First-principles data

Task: estimate the r2SCAN meta-GGA result for BiSc₂AlO₆ (R3, #146).
Answer: mass per unit volume 5.853 g/cm³, mean nearest-neighbour distance 2.004 Å, cell length a 5.356 Å, c 14.45 Å and mean distance between the Sc site and its first-shell neighbors 2.106 Å